First-principles data

Within PBEsol, brownmillerite-type Sr2In2O5 (-1% uniaxial strain along [001]) is found to have a strain energy of 0.616 meV atom⁻¹ and an applied uniaxial stress (σ > 0 for tension) of -1.267 GPa. Al3NP2 in P-4m2 (+3% uniaxial strain along [001]) was studied in r²SCAN, where its strain energy equals 4.331 meV atom⁻¹ and its applied uniaxial stress (σ > 0 for tension) equals 2.968 GPa.